Computed values

According to r2SCAN+D3(BJ)+SOC, BaCa2Br6 in P-31m, No. 162 has a harmonic average of the effective mass of holes over crystal directions of 1.444 m0. At the r2SCAN meta-GGA level, Mg2HgSe3 in Cc, No. 9 (remark: doubtful) shows a harmonic average of the effective mass of holes over crystal directions of 0.506 m0. At the r2SCAN meta-GGA level, RhSbO4 in P21/c, No. 14 (remark: doubtful) shows a harmonic average of the effective mass of holes over crystal directions of 2.619 m0. According to HSE12, ZrTi3Pd4In2Sb2 in C2, No. 5 has a harmonic average of the effective mass of holes over crystal directions of 0.729 m0. According to GAM, CsTiSeS2 in P-1, No. 2 has a harmonic average of the effective mass of holes over crystal directions of 1.411 m0. At the WC level, Sr4Pb4S4Te3Se in R3m, No. 160 shows a harmonic average of the effective mass of holes over crystal directions of 0.481 m0. According to WC, ordered Hg0.2Zn0.8Te in I-4m2, No. 119 has a harmonic average of the effective mass of holes over crystal directions of 0.143 m0. According to DFT (PBEsol), Fr2Ni3Te4 in Fmmm, No. 69 (remark: doubtful) has a harmonic average of the effective mass of holes over crystal directions of 0.779 m0. At the vdW-DF-C09 level, a 2D form of Te2Se in R3m, No. 160 (2 ML) shows a harmonic average of the effective mass of holes over crystal directions of 0.742 m0. At the DFT (PBEsol) level, Fr3HF2 in P-3m1 shows a harmonic average of the effective mass of holes over crystal directions of 6.242 m0. At the HSE06 hybrid DFT level, 3R-CuCNS shows a harmonic average of the effective mass of holes over crystal directions of 0.685 m0. At the DFT-LDA level, Cs2K2ZnBiSb in R3m shows a harmonic average of the effective mass of holes over crystal directions of 1.198 m0 and a ΔH_mix relative to Cs2K2ZnSb2 (R-3m) and Cs2K2ZnBi2 (R-3m) of 0.685 meV/atom. According to DFT-LDA, CdMg3Zn2Te6 in Cm, No. 8 has a harmonic average of the effective mass of holes over crystal directions of 0.323 m0. According to r2SCAN+D3(BJ), K2In2AsP in P-1, No. 2 has a harmonic average of the effective mass of holes over crystal directions of 0.867 m0 and a ΔH_mix relative to KInP (C2/m) and KInAs (C2/m) of 1.016 meV/atom. At the rev-vdW-DF2 level, Ge2BiSb3Se8 in Pm, No. 6 (remark: doubtful: the gap is so narrow that the bands may be inverted) shows a harmonic average of the effective mass of holes over crystal directions of 0.193 m0. According to DFT (PBEsol), Sc2TaNbO8 in Immm, No. 71 has a harmonic average of the effective mass of holes over crystal directions of 2.087 m0, a G_Hill of 93.97 GPa, a polycrystalline Young's modulus (Hill) of 243.9 GPa, a maximum zone-centre phonon frequency ω_max of the modelled cell of 806.3 cm⁻¹, a VRH Poisson's ratio of 0.298 and a speed of sound (longitudinal, polycrystalline) of 7.523 km/s.